When a lone N ad-atom on Nb(110) is calculated with r2SCAN+rVV10, the nearest Nb neighbor distance at the minimum-energy binding site is 2.02 Å, the had at the global-minimum site (zero at the clean surface's outermost atom) is 0.22 Å, the QTAIM (Bader) charge at the minimum-energy site is -1.65 e and the adatom spin moment magnitude (Hirshfeld) at the preferred adsorption site is 0.00 μ_B.